Simulation summary

DFT-LDA gives polar orthorhombic (Pca21) Hf0.5Zr0.5O2 with Nb on 6.25% of the cation sites and N on 3.12% of the anion sites (stress-free, one quasi-random Hf15Zr15Nb2O62N2 cell, single domain, axis 1 the long one and 3 along the polarization as counted from fluorite) (remark: not checked against measurements) a piezoelectric strain constant d$_{33}$ of -2.5 pm/V, a piezoelectric strain constant d$_{31}$ of -1.8 pm/V, a piezoelectric strain constant d$_{32}$ of -2.5 pm/V, a piezoelectric strain constant d$_{15}$ of -2.6 pm/V, a piezoelectric strain constant d$_{24}$ of 9.1 pm/V and a d33,f piezo coefficient of a clamped thin film (c-axis direction) of -3.97 pm/V.
DFT-LDA gives polar Pca2₁ ZrO$_2$ with cation-site fractions of 6.25% La and 3.12% Mo (stress-free, one quasi-random Zr29La2MoO64 cell, single domain, axis 1 the long one and 3 along the polarization as counted from fluorite) (remark: not checked against measurements) a piezoelectric strain constant d$_{33}$ of -4.5 pm/V, a piezoelectric strain constant d$_{31}$ of -2.0 pm/V, a piezoelectric strain constant d$_{32}$ of -2.4 pm/V, a piezoelectric strain constant d$_{15}$ of -2.3 pm/V, a piezoelectric strain constant d$_{24}$ of 10.4 pm/V and a d33,f piezo coefficient of a clamped thin film (c-axis direction) of -6.10 pm/V.
DFT-LDA predicts that the polar Pca2₁ phase of Hf$_{0.5}$Zr$_{0.5}$O$_2$ with 3.12 cat.% Ca and compensating vacancies on 1.56% of O sites (stress-free, one quasi-random Zr16Hf15CaO63 cell, single domain, axis 1 the long one and 3 along the polarization as counted from fluorite) (remark: not checked against measurements) has a piezoelectric strain constant d$_{33}$ of -2.8 pm/V, a piezoelectric strain constant d$_{31}$ of -0.1 pm/V, a piezoelectric strain constant d$_{32}$ of -2.9 pm/V, a piezoelectric strain constant d$_{15}$ of -1.3 pm/V, a piezoelectric strain constant d$_{24}$ of 8.3 pm/V and a d33,f piezo coefficient of a clamped thin film (c-axis direction) of -3.85 pm/V.
r2SCAN+rVV10 predicts that wurtzite-type Ga$_{0.75}$Sc$_{0.25}$N with boron substituted on 4.17% of the cation sites (stress-free, one quasi-random Ga34Sc12B2N48 cell, single domain) (remark: this method missed its lab check) has a piezoelectric strain constant d$_{33}$ of 8.6 pm/V, a piezoelectric strain constant d$_{31}$ of -3.5 pm/V, a piezoelectric strain constant d$_{15}$ of -2.8 pm/V and a d33,f piezo coefficient of a clamped thin film (c-axis direction) of 5.44 pm/V.